When Nb3VO8 [No. 8] is calculated with DFT-r2SCAN, the average volume per atom is 13.2 Å³ per atom. We ran r²SCAN+rVV10 on a chemically disordered alloy of HgTeS (S fraction 0.257) [No. 216] and found that its average volume per atom is 32.1 Å³ per atom.